Computed values

BaSrHf2N4 [R-3m] was studied in r2SCAN meta-GGA, where its average volume per atom equals 14.9 A^3/atom.

Within r²SCAN+rVV10, Cu(OH)Br [P1̄] is found to have a calculated energy band gap of 0.89 eV.

Within r2SCAN meta-GGA, Cu9Ge [P1] is found to have a net spin moment of 0.00 Bohr magnetons per atom.

BiRh₃S₆ [P6₃/m] was studied in r²SCAN+rVV10, where its average volume per atom equals 18.3 A^3/atom.

SnIrTeSe6 [P-31c] was studied in r²SCAN+rVV10, where its ΔEf equals -0.29 eV/atom.

Within r2SCAN meta-GGA, Zn2In2NbN5 [P21] is found to have a net spin moment of 0.00 Bohr magnetons per atom.

V₂FeH₆ [I4/mmm] was studied in r2SCAN meta-GGA, where its calculated energy band gap equals 0.00 eV.

Within PBEsol+DMFT at 600 K with a fixed double counting, paramagnetic, NbCoC [P4/nmm] (double counting: fixed, bands: pbesol, kelvin: 600) is found to have a PM-state E_gap (DMFT) of 0.0 eV, a mass enhancement m*/m from DFT+DMFT of 4.41, a Sommerfeld coefficient γ per formula unit from DMFT of 78.2 mJ/(mol K²), a largest screened local moment along one axis from paramagnetic DMFT of 1.10 Bohr magnetons and a maximum instantaneous local moment along a single axis (DMFT) of 1.69 Bohr magnetons.